DFT results

compound & theory & remark & result \\
\hline
MgO(100) [Fm-3m] deposited on Sr4As2O(001) [I4/mmm] & r2SCAN+rVV10 with HSE06 band edges & - & valence band offset Ev(MgO) − Ev(Sr4As2O) -3.03 eV; conduction band offset Ec(MgO) − Ec(Sr4As2O) 1.91 eV \\
PtSi(101) [Pnma]/InGaAs2(112) [P-4m2] [zincblende (110)] & r2SCAN+rVV10 with HSE06 band edges & this method failed a lab check: a barrier's change between two metals on one substrate & n-type Schottky barrier 0.0656 eV; p-type Schottky barrier 0.493 eV \\
Al(100) [Fm-3m]/Si3Ge(110) [P-4m2] [diamond structure (100)], lattice match 3 & r2SCAN+rVV10 & - & shortest nearest-neighbour distance across the interface 2.52 Å; interface dipole (ID) -0.662 eV \\
Fm-3m NaBr(100) on P42/mnm SnO2(110) & r2SCAN+rVV10 with HSE06 band edges & - & valence band offset Ev(NaBr) − Ev(SnO2) 0.581 eV; conduction band offset Ec(NaBr) − Ec(SnO2) 3.07 eV \\
Au(111) [Fm-3m]/CdSe(110) [F-43m] & r2SCAN+rVV10 & this method failed a lab check: work of separation & interfacial work of separation 0.862 J/m^2 \\
Mo3Ga(110) [Pm-3n]/HfO2(110) [Fm-3m], lattice match 2 & r2SCAN+rVV10 & - & shortest nearest-neighbour distance across the interface 2.13 Å; interface dipole (ID) 1.17 eV \\
YB6(110) [Pm-3m]/Si2CN4(100) [Aea2] & r2SCAN+rVV10 & this method failed a lab check: work of separation & interfacial work of separation 1.62 J/m^2 \\
Al(111) [Fm-3m]/GeAsSe(001) [Pnna], lattice match 2 & r2SCAN+rVV10 & this method failed a lab check: work of separation & interfacial work of separation 0.467 J/m^2 \\
Fm-3m Rb2TeCl6(111) on Fd-3m Ge(111) & r2SCAN+rVV10 & - & interfacial work of separation 0.499 J/m^2; shortest nearest-neighbour distance across the interface 2.27 Å; interface dipole (ID) -0.616 eV \\
FeP2(010) [Pnnm]/PbSe(111) [Fm-3m] & r2SCAN+rVV10 & - & interfacial work of separation 0.478 J/m^2; shortest nearest-neighbour distance across the interface 2.82 Å; interface dipole (ID) 1.22 eV \\
PdTe(10-11) [P63/mmc]/ZnTe(110) [F-43m], lattice match 2 & r2SCAN+rVV10 & - & shortest nearest-neighbour distance across the interface 2.51 Å; interface dipole (ID) 0.128 eV \\
WTeSe on WSSe & HSE06 with r2SCAN's spin-orbit shift & - & calculated Eg(WSSe) 1.90 eV; calculated Eg(WTeSe) 1.49 eV \\
Co(111) [Fm-3m]/ThGe(100) [Fm-3m] & r2SCAN+rVV10 & - & interfacial work of separation 3.05 J/m^2; shortest nearest-neighbour distance across the interface 2.44 Å; contact potential difference 1.22 eV \\
Na on ZnS(001) & DFT-r2SCAN & - & interfacial energy -2.10 J/m^2 \\
SrTiO3(110) [Pm-3m]/SnSb2Te4(0001) [R-3m] & r2SCAN+rVV10 & - & interfacial work of separation 0.314 J/m^2; shortest nearest-neighbour distance across the interface 3.21 Å; interface dipole (ID) 0.0432 eV \\
In(101) [I4/mmm]/AlB2(0001) [P6/mmm], lattice match 2 & r2SCAN+rVV10 & - & interfacial work of separation 1.56 J/m^2; shortest nearest-neighbour distance across the interface 2.44 Å; contact potential difference -2.05 eV \\